{"formula": "Na", "sg": "I4/mmm", "xc": "AM05+SOC", "average DOS within approximately ±0.2 eV of the Fermi level [states/eV per atom]": 0.459, "Fermi-surface average of vF [10⁵ m/s]": 10.61}
{"formula": "PtSe2", "sg": "P-3m1", "case": "on the lattice of PtS2", "xc": "GGA-PBE", "average DOS within approximately ±0.2 eV of the Fermi level [states/eV per atom]": 0.277, "Fermi-surface average of vF [10⁵ m/s]": 5.332}
{"formula": "alpha′-Ag3In", "case": "+0.8% biaxial strain in the (111) plane", "xc": "PBE+D3(BJ)", "remark": "doubtful", "average DOS within approximately ±0.2 eV of the Fermi level [states/eV per atom]": 0.301, "strain energy Es [meV per atom]": 0.287}
{"formula": "PtNi3Si4", "sg": "Pm", "case": "+0.5% biaxial strain in the (001) plane", "xc": "DFT-LDA", "average DOS within approximately ±0.2 eV of the Fermi level [states/eV per atom]": 0.282}
{"formula": "Ni4GeSi3", "sg": "R3", "case": "+0.5% biaxial strain in the (0001) plane", "xc": "GGA-PBE", "average DOS within approximately ±0.2 eV of the Fermi level [states/eV per atom]": 0.361, "strain energy Es [meV per atom]": 0.445, "mean biaxial stress (tension positive) [GPa]": 1.150}
{"formula": "NbReS2Te2", "sg": "P-6m2", "xc": "vdW-DF-C09", "average DOS within approximately ±0.2 eV of the Fermi level [states/eV per atom]": 0.974}
{"formula": "NbMo", "sg": "Cmmm", "case": "-1% biaxial strain in the (001) plane", "xc": "GGA-PBE", "average DOS within approximately ±0.2 eV of the Fermi level [states/eV per atom]": 0.626, "Fermi-surface average of vF [10⁵ m/s]": 7.594, "strain energy Es [meV per atom]": 3.252, "mean biaxial stress (tension positive) [GPa]": -3.107}
{"formula": "ZrCS", "sg": "C2/m", "case": "+1% biaxial strain in the (001) plane", "xc": "AM05", "average DOS within approximately ±0.2 eV of the Fermi level [states/eV per atom]": 0.231}
{"formula": "Hf2Ge", "sg": "I4/mcm", "case": "-2% biaxial strain in the (001) plane", "xc": "GGA-PBE", "average DOS within approximately ±0.2 eV of the Fermi level [states/eV per atom]": 0.407, "mean biaxial stress (tension positive) [GPa]": -6.162}
{"formula": "ZrTiN2", "sg": "P-6m2", "xc": "LDA (VWN)", "average DOS within approximately ±0.2 eV of the Fermi level [states/eV per atom]": 0.275}
{"formula": "Pd2SeTe", "sg": "P-6m2", "case": "+1% biaxial strain in the (11-20) plane", "xc": "GGA-PBE", "average DOS within approximately ±0.2 eV of the Fermi level [states/eV per atom]": 0.545, "strain energy Es [meV per atom]": 0.850, "mean biaxial stress (tension positive) [GPa]": 0.708}
{"formula": "Pd5Ge2Si3", "sg": "C2/m", "case": "at 2 GPa", "xc": "GGA-PBE", "remark": "doubtful: the average over energy may be far from the value at the Fermi level itself, and can even change the other way", "average DOS within approximately ±0.2 eV of the Fermi level [states/eV per atom]": 0.326}
{"formula": "Cu", "xc": "TPSS", "average DOS within approximately ±0.2 eV of the Fermi level [states/eV per atom]": 0.293, "Fermi-surface average of vF [10⁵ m/s]": 11.10}
{"formula": "rutile WO2", "sg": "P42/mnm", "xc": "GGA-PBE", "average DOS within approximately ±0.2 eV of the Fermi level [states/eV per atom]": 0.265, "G_VRH [GPa]": 153.3, "E_Hill [GPa]": 391.2, "elastic constant C11 [GPa]": 432.1, "elastic constant C12 [GPa]": 317.8, "elastic constant C13 [GPa]": 154.7}
{"formula": "TaAl", "sg": "P4/mmm", "xc": "r²SCAN", "remark": "doubtful", "average DOS within approximately ±0.2 eV of the Fermi level [states/eV per atom]": 0.372}
{"formula": "Mg2AuCu3", "sg": "R-3m", "case": "+1.5% biaxial strain in the (0001) plane, other dimensions held", "xc": "PBE+D3", "average DOS within approximately ±0.2 eV of the Fermi level [states/eV per atom]": 0.431}
{"formula": "ScTaS2", "sg": "P-3m1", "case": "+4.5% biaxial strain in the (11-20) plane", "xc": "optB86b-vdW", "remark": "doubtful", "average DOS within approximately ±0.2 eV of the Fermi level [states/eV per atom]": 0.248, "Fermi-surface average of vF [10⁵ m/s]": 3.152}
{"formula": "RhCu2Al6", "sg": "P2/m", "xc": "GGA-PBEsol", "average DOS within approximately ±0.2 eV of the Fermi level [states/eV per atom]": 0.318}
{"formula": "TiCuRu2", "sg": "R3m", "xc": "GGA-PBEsol", "average DOS within approximately ±0.2 eV of the Fermi level [states/eV per atom]": 1.297, "ħω_p (directional average) [eV]": 5.184, "in-plane Drude plasma frequency [eV]": 5.808, "ωp ∥ c [eV]": 3.630, "directionally averaged resistivity–mean free path product [10⁻¹⁶ Ω m²]": 6.861, "bulk resistivity × MFP, basal plane [10⁻¹⁶ Ω m²]": 5.626}
{"formula": "NbSnS2Se2", "sg": "P2/m", "xc": "r²SCAN", "average DOS within approximately ±0.2 eV of the Fermi level [states/eV per atom]": 0.416}
{"formula": "LaHg2", "sg": "P6/mmm", "xc": "DFT-LDA", "average DOS within approximately ±0.2 eV of the Fermi level [states/eV per atom]": 0.661, "Fermi-surface average of vF [10⁵ m/s]": 5.608}
{"formula": "HgBiO2", "sg": "R-3m", "xc": "PBE+D3", "average DOS within approximately ±0.2 eV of the Fermi level [states/eV per atom]": 0.557, "Fermi-surface average of vF [10⁵ m/s]": 3.334}
{"formula": "L10 PtZn", "sg": "P4/mmm", "xc": "PW91", "average DOS within approximately ±0.2 eV of the Fermi level [states/eV per atom]": 0.227, "Fermi-surface average of vF [10⁵ m/s]": 11.02}
{"formula": "Sb", "sg": "Pm-3m", "xc": "MS2", "remark": "doubtful", "average DOS within approximately ±0.2 eV of the Fermi level [states/eV per atom]": 0.486, "total-energy difference E − E_R-3m [meV per atom]": 41.16}
{"formula": "Mo", "experimental value": "shear modulus 122 GPa (bcc), Young's modulus 324 GPa (bcc, 298 K), C11 466.1 GPa (bcc, single crystal, 300 K), C12 176 GPa (bcc)", "xc": "r²SCAN", "average DOS within approximately ±0.2 eV of the Fermi level [states/eV per atom]": 0.562, "Fermi-surface average of vF [10⁵ m/s]": 8.409, "G_VRH [GPa]": 128.0, "E_Hill [GPa]": 332.2, "elastic constant C11 [GPa]": 496.6, "elastic constant C12 [GPa]": 162.4}
{"formula": "ThGe2", "sg": "I41/amd", "case": "-1.5% biaxial strain in the (001) plane", "xc": "r²SCAN", "average DOS within approximately ±0.2 eV of the Fermi level [states/eV per atom]": 0.418, "strain energy Es [meV per atom]": 3.635, "mean biaxial stress (tension positive) [GPa]": -2.031}
{"formula": "Ni2GeSi", "sg": "Pmc21", "xc": "RPBE", "average DOS within approximately ±0.2 eV of the Fermi level [states/eV per atom]": 0.317}
{"formula": "TiS2", "sg": "P-3m1", "xc": "PBE+D3(BJ)", "average DOS within approximately ±0.2 eV of the Fermi level [states/eV per atom]": 0.180, "Fermi-surface average of vF [10⁵ m/s]": 3.354}
{"formula": "InPbSe", "sg": "R-3m", "xc": "r²SCAN+rVV10", "average DOS within approximately ±0.2 eV of the Fermi level [states/eV per atom]": 0.397}
{"formula": "LuRu3C", "sg": "Pm-3m", "case": "+2.4% biaxial strain in the (110) plane", "xc": "r²SCAN", "average DOS within approximately ±0.2 eV of the Fermi level [states/eV per atom]": 0.615, "strain energy Es [meV per atom]": 22.30, "mean biaxial stress (tension positive) [GPa]": 10.26}
{"formula": "Ag2NiSn", "sg": "Pm", "case": "+1.2% biaxial strain in the (001) plane", "xc": "GGA-PBE", "average DOS within approximately ±0.2 eV of the Fermi level [states/eV per atom]": 0.400, "strain energy Es [meV per atom]": 1.617, "mean biaxial stress (tension positive) [GPa]": 1.292}
{"formula": "SnSi3", "sg": "P3m1", "case": "on the lattice of GeSi3", "xc": "DFT-LDA", "average DOS within approximately ±0.2 eV of the Fermi level [states/eV per atom]": 0.113}